{"compound": "amorphous InGaZnO4", "system": "O atom (bonded to 3 In and 2 Ga; 3.25 Å from the defect) at an O vacancy holding one H (charge +1; as H on metal; the missing O was bonded to 2 In, 1 Ga and 1 Zn; nearest metals Ga at 2.0 Å, In at 2.3 Å, Zn at 2.3 Å, In at 2.4 Å and Zn at 3.3 Å)", "method": "LAK on r²SCAN geometries", "remark": "such values missed their lab check; a learned potential made the glass; the sign means little, as η is near 1", "quadrupole coupling C_Q of ¹⁷O [MHz]": -2.76}
{"compound": "amorphous In₂O₃ (a-In₂O₃)", "system": "O atom (bonded to 4 In; 3.23 Å from the defect) at an O vacancy (charge 0; the missing O was bonded to 3 In; nearest metals In at 1.5 Å, In at 2.0 Å, In at 2.3 Å, In at 3.4 Å and In at 3.6 Å)", "method": "HSE06 on r²SCAN geometries", "remark": "such values missed their lab check; a learned potential made the glass; it may ionize in a larger cell", "quadrupole coupling C_Q of ¹⁷O [MHz]": -3.33}
{"compound": "non-crystalline In–Ga–Zn oxide with [In]:[Ga]:[Zn] = 2:1:1", "system": "O atom (bonded to 1 In and 2 Ga; 3.59 Å from the defect) at an O vacancy holding two H (charge 0; as two H on metals; the missing O was bonded to 1 In, 1 Ga and 1 Zn; nearest metals Zn at 1.5 Å, Ga at 2.0 Å, In at 2.2 Å, Ga at 2.8 Å and Zn at 3.7 Å)", "method": "LAK on r²SCAN geometries", "remark": "such values missed their lab check; a learned potential made the glass", "quadrupole coupling C_Q of ¹⁷O [MHz]": 5.14}
{"compound": "a-Ga-Zn-O (cation ratio Ga:Zn = 1:2)", "system": "O atom (bonded to 3 Ga; 3.18 Å from the defect) at an O vacancy holding one H (charge +1; as H on metal; the missing O was bonded to 2 Ga and 1 Zn; nearest metals Ga at 1.7 Å, Zn at 2.9 Å, Ga at 3.0 Å, Zn at 3.4 Å and Zn at 3.4 Å)", "method": "r²SCAN", "remark": "such values missed their lab check; a learned potential made the glass", "quadrupole coupling C_Q of ¹⁷O [MHz]": 4.38, "field-gradient asymmetry η": 0.36}
{"compound": "a-In-Zn-O (cation ratio In:Zn = 1:3)", "system": "O atom (bonded to 1 In and 2 Zn; 3.77 Å from the defect) at an O vacancy (charge 0; the missing O was bonded to 2 In and 2 Zn; nearest metals Zn at 1.5 Å, In at 1.9 Å, In at 2.4 Å, Zn at 2.6 Å and Zn at 3.0 Å)", "method": "LAK on r²SCAN geometries", "remark": "such values missed their lab check; a learned potential made the glass; it may ionize in a larger cell; includes a lasting rearrangement of the glass", "quadrupole coupling C_Q of ¹⁷O [MHz]": 3.40}
{"compound": "non-crystalline In–Ga–Zn oxide with [In]:[Ga]:[Zn] = 2:1:3", "system": "O atom (bonded to 4 Zn at 1.94 to 1.97 Å), pristine, quenched model 1", "method": "HSE06 on r²SCAN geometries", "remark": "such values missed their lab check; a learned potential made the glass", "quadrupole coupling C_Q of ¹⁷O [MHz]": -1.71}
{"compound": "non-crystalline In–Ga–Zn oxide with [In]:[Ga]:[Zn] = 2:3:1", "system": "O atom (bonded to 1 In, 1 Ga and 1 Zn; 3.01 Å from the defect) at an O vacancy holding one H (charge -1; as H on metal; the missing O was bonded to 1 In, 2 Ga and 1 Zn; nearest metals Zn at 1.5 Å, Ga at 1.8 Å, Ga at 2.1 Å, Zn at 2.6 Å and In at 3.6 Å)", "method": "HSE06 on r²SCAN geometries", "remark": "such values missed their lab check; a learned potential made the glass; metals trap two of the electrons, and in HSE06 such forms are almost never as stable as charge +1; the sign means little, as η is near 1", "quadrupole coupling C_Q of ¹⁷O [MHz]": 4.62}